Computed values

RhAu2Zn3 (P4/mmm)
functional: rev-vdW-DF2
density of states within about 0.4 eV of the Fermi energy: 0.275 states/eV per atom

rhombohedral La4InGa2 (R-3m)
functional: r2SCAN+SOC
density of states within about 0.4 eV of the Fermi energy: 0.890 states/eV per atom

cubic dipalladium silicide (Fm-3m), bismuth incorporated on the silicon sublattice, 1 in 8
functional: HSE06
density of states within about 0.4 eV of the Fermi energy: 0.440 states/eV per atom

HfZrVS6 (R3)
functional: r2SCAN+D3(BJ)
density of states within about 0.4 eV of the Fermi energy: 0.346 states/eV per atom
spin polarization P close to the Fermi level: 84.53 %
largest local magnetic moment (spin contribution): 1.179 μ_B

orthorhombic Ca2Ni4AlSi3 (C222)
functional: r²SCAN
density of states within about 0.4 eV of the Fermi energy: 0.602 states/eV per atom

Au4In7Bi (P-43m), neutral In vacancy (site 2 of 3), 24-atom cell
functional: PBEsol
density of states within about 0.4 eV of the Fermi energy: 0.357 states/eV per atom

cubic MgLaCuGa (F-43m), neutral gallium antisite on the magnesium site, 32-atom cell
functional: optPBE-vdW
density of states within about 0.4 eV of the Fermi energy: 0.455 states/eV per atom

hexagonal LaRu2Ga3 (P6/mmm), zinc incorporated on the gallium sublattice, 1 in 18
functional: PBEsol
density of states within about 0.4 eV of the Fermi energy: 0.792 states/eV per atom

tetragonal Hf4PdGa (P4/mcc)
functional: PBEsol
density of states within about 0.4 eV of the Fermi energy: 1.046 states/eV per atom

trigonal Hf3Zr2TiN6 (P-3m1), sulfur incorporated on the nitrogen sublattice (site 2 of 3), 1 in 24
functional: r2SCAN+D3(BJ)
density of states within about 0.4 eV of the Fermi energy: 0.312 states/eV per atom

tetragonal TaNb4 (I4/m), molybdenum incorporated on the tantalum sublattice, 1 in 5
functional: PBEsol
density of states within about 0.4 eV of the Fermi energy: 1.342 states/eV per atom

orthorhombic NiSbO2 (C2221)
functional: r²SCAN
density of states within about 0.4 eV of the Fermi energy: 0.127 states/eV per atom
spin polarization P close to the Fermi level: -65.68 %
largest local magnetic moment (spin contribution): 1.050 μ_B

monoclinic LaVOSe2 (C2/m)
functional: SOGGA
density of states within about 0.4 eV of the Fermi energy: 0.613 states/eV per atom
spin polarization P close to the Fermi level: 94.04 %
largest local magnetic moment (spin contribution): 1.921 μ_B

orthorhombic SrZnGa (Imm2), neutral interstitial argon, 24-atom cell
functional: PBEsol
density of states within about 0.4 eV of the Fermi energy: 0.413 states/eV per atom

trigonal HfTaNbC3 (P3m1), neutral missing tantalum atom (site 1 of 2), 48-atom cell
functional: r²SCAN
density of states within about 0.4 eV of the Fermi energy: 0.360 states/eV per atom

TaMo (I4/mmm), Zr substituting for Ta (8-fold site), 1 in 16
functional: HSE06
density of states within about 0.4 eV of the Fermi energy: 0.563 states/eV per atom

cubic AgIn2 (Fm-3m), neutral interstitial nitrogen, 24-atom cell
functional: r2SCAN+SOC
density of states within about 0.4 eV of the Fermi energy: 0.357 states/eV per atom

monoclinic Ti3W5 (C2/m), neutral titanium antisite on the tungsten site (next to 4 Ti and 4 W), 24-atom cell
functional: HSE06
density of states within about 0.4 eV of the Fermi energy: 0.766 states/eV per atom

cubic PtGaGe (F-43m)
functional: PBEsol
density of states within about 0.4 eV of the Fermi energy: 0.302 states/eV per atom

orthorhombic TaNb14Ir (Cmmm), neutral missing niobium atom (site 6 of 6), 32-atom cell
functional: PBEsol
density of states within about 0.4 eV of the Fermi energy: 1.130 states/eV per atom

monoclinic Ca3Ga5 (P21/m), neutral missing calcium atom (next to 4 Ca and 11 Ga), 32-atom cell
functional: PBEsol
density of states within about 0.4 eV of the Fermi energy: 0.368 states/eV per atom

trigonal MnHfAs2 (P-3m1)
functional: r2SCAN+rVV10
density of states within about 0.4 eV of the Fermi energy: 0.328 states/eV per atom
spin polarization P close to the Fermi level: 2.42 %
largest local magnetic moment (spin contribution): 4.123 μ_B

monoclinic V2Al3 (C2/m), neutral vanadium antisite on the aluminum site (14-fold site), 30-atom cell
functional: PBEsol
density of states within about 0.4 eV of the Fermi energy: 0.624 states/eV per atom

tetragonal LaMn12 (I4/mmm), molybdenum incorporated on the manganese sublattice (14-fold site), 8.33% Mo
functional: r²SCAN
remark: doubtful
density of states within about 0.4 eV of the Fermi energy: 0.869 states/eV per atom
spin polarization P close to the Fermi level: 2.61 %
M_tot per cell: 9.238 μ_B
largest local magnetic moment (spin contribution): 3.551 μ_B

rhombohedral Ta2Nb2MoSe10 (R3m), neutral missing selenium atom (site 2 of 10), 45-atom cell
functional: r2SCAN+D3(BJ)
density of states within about 0.4 eV of the Fermi energy: 0.526 states/eV per atom

hexagonal Pd3B (P6322)
functional: PBEsol
density of states within about 0.4 eV of the Fermi energy: 0.366 states/eV per atom
Hill-averaged shear modulus G_H: 52.08 GPa
aggregate Young's modulus Y (VRH): 143.9 GPa
C11: 271.6 GPa
C12: 178.3 GPa
C13: 167.7 GPa

tetragonal IrCoSi (P4/nmm), silver incorporated on the iridium sublattice, 1 in 8
functional: vdW-DF
density of states within about 0.4 eV of the Fermi energy: 1.030 states/eV per atom

tetragonal iron disilicide (P4/mmm), ruthenium incorporated on the silicon sublattice, 1 in 16
functional: r²SCAN
density of states within about 0.4 eV of the Fermi energy: 0.365 states/eV per atom

orthorhombic UScS3 (Cmcm), yttrium incorporated on the scandium sublattice, 1 in 6
functional: LDA
density of states within about 0.4 eV of the Fermi energy: 1.404 states/eV per atom
spin polarization P close to the Fermi level: 76.42 %
M_tot per cell: 14.34 μ_B
largest local magnetic moment (spin contribution): 1.990 μ_B

monoclinic La4GePTe2 (P2/m)
functional: HSE06
density of states within about 0.4 eV of the Fermi energy: 0.271 states/eV per atom

tetragonal Cd2Sc3Ag (P4/mmm)
functional: rSCAN
density of states within about 0.4 eV of the Fermi energy: 0.870 states/eV per atom

monoclinic Y6ZnTe3S2 (C2/m), selenium incorporated on the sulfur sublattice, 1 in 6
functional: HSE06
density of states within about 0.4 eV of the Fermi energy: 0.329 states/eV per atom